DFT results

compound & space group & experiment & method & result \\
\hline
Sr(IO$_{3}$)$_{2}$·H$_{2}$O & #15 & - & HSE06 & theoretical E$_{g}$ (direct) 5.23 eV \\
LiTe2Cl3 & C2/m & - & HSE06 & theoretical E$_{g}$ (direct) 1.38 eV \\
Cs$_{2}$TlBiF$_{6}$ & #225 & - & HSE06 & theoretical E$_{g}$ (direct) 3.76 eV \\
LuCuSe2 & P3m1 & LuCuSe2 (trigonal, P-3): density = 7.35 g/cm³ (X-ray) & HSE06 & theoretical E$_{g}$ (direct) 2.43 eV; crystal density 7.22 g/cm^3; E$_{compound}$ − E$_{competing}$ phases 5 meV/atom \\
KNa$_{2}$BAs$_{2}$ & #139 & - & r2SCAN+rVV10 & theoretical E$_{g}$ (direct) 1.99 eV \\
beta-strontium cyanamide & #166 & - & HSE06 & theoretical E$_{g}$ (direct) 5.33 eV; crystal density 3.07 g/cm^3; E$_{compound}$ − E$_{competing}$ phases -407 meV/atom \\
Zn$_{3}$O$_{2}$S & #36 & - & HSE06 & theoretical E$_{g}$ (direct) 2.79 eV; crystal density 5.09 g/cm^3; E$_{compound}$ − E$_{competing}$ phases 49 meV/atom \\
LiSbTe2 & R-3m & - & HSE06 & theoretical E$_{g}$ (direct) 1.19 eV \\